compound & space group & case & method & remark & surface formation energy [J/m^2] \\
\hline
Y5PdIn4 & P4/mmm & (110) surface, 9.9 Å film & LDA & doubtful: it includes the strain energy of another functional's geometry & 1.20 \\
MnCu$_{2}$Ga & Fm$\bar{3}$m & (110) face, 8.3 Å thin film & BEEF-vdW & doubtful: it includes the strain energy of another functional's geometry & 1.21 \\